DFT results

Formula; System; Theory; Remark; QCC C_Q for Zn-67 [MHz]
a-InGaZnO4 cooled at a rate of 270 × 10¹² K/s; "Zn atom (bonded to 4 O; 3.71 Å from the defect) at an O vacancy (charge 0; the missing O was bonded to 1 In and 2 Ga; nearest metals Ga at 1.7 Å, In at 2.0 Å, Ga at 2.1 Å, Ga at 3.0 Å and Zn at 3.3 Å)"; HSE06 on r2SCAN geometries; "such values missed their lab check; a learned potential made the glass"; -18.7